Lu3Os [Pnma] by r2SCAN -> cell volume per atom 24.3 Å^3/atom
Al2Ga2Zn3 [P-1] by r2SCAN -> cell volume per atom 16.9 Å^3/atom
CsHIn [R-3m] by r²SCAN+rVV10 -> modulus of the indium nuclear quadrupole coupling e²Qq/h 78.0 MHz, highest ν_NQR(In) 13.0 MHz, V_zz at the H nucleus 0.48 ×10²¹ V/m², EFG asymmetry (H) 0.00, modulus of the hydrogen nuclear quadrupole coupling e²Qq/h 0.033 MHz, highest ν_NQR(H) 0.025 MHz
Ba2MgS3 [Pnma] by r²SCAN+rVV10 shifted to the HSE06 gap -> refractive index for 589 nm light polarised parallel to the a-axis 2.21, index of refraction along b at a wavelength of 589 nm 2.21, refractive index n_c at 589 nm 2.23
As3CsO12Zr2 [R-3c] by HSE06 -> computed lowest direct bandgap 6.62 eV, computed band gap in the presence of spin-orbit coupling 6.61 eV
Ba2La2OSb2 [I4/mmm] by r²SCAN+rVV10 -> ε_2 at 0.5 eV excluding the intraband (Drude) term 21, ε_2 at 0.75 eV excluding the intraband (Drude) term 12, ε_2 at 1 eV excluding the intraband (Drude) term 5.6, ε_2 at 1.25 eV excluding the intraband (Drude) term 4.0, ε_2 at 1.5 eV excluding the intraband (Drude) term 5.5, ε_2 at 2 eV excluding the intraband (Drude) term 4.4
Fe2MgMn2O16P4 [P1] by r²SCAN+U -> largest magnetic moment from the spin density integrated over an atomic sphere 4.09 μB
Al2Au9Sr [I41/amd] by r2SCAN -> modulus of the aluminum nuclear quadrupole coupling e²Qq/h 4.77 MHz, highest ν_NQR(Al) 1.41 MHz